Calculated properties

Q: What does PET-OMat-S (machine-learned potential) give for orthorhombic BeSiN2 (-1.6% (001) biaxial strain)?
A: The E_strain is 8.271 meV atom⁻¹ and the average in-plane stress (σxx + σyy)/2 (tensile > 0) is -9.982 GPa.

Q: What does GGA-PBEsol give for hexagonal Mg3BN3 (-0.75% (0001) biaxial strain)?
A: The E_strain is 1.047 meV atom⁻¹ and the average in-plane stress (σxx + σyy)/2 (tensile > 0) is -1.709 GPa.